First-principles data

Task: estimate the DD-RSH-CAM result for a Te-for-S substitution (Te_S) in wurtzite cadmium sulfide (space group P6₃mc, #186).
Answer: Te–S nearest-neighbour bond length for charge +2 2.46 angstrom and Te displacement from the ideal lattice site, charge state +2 0.72 angstrom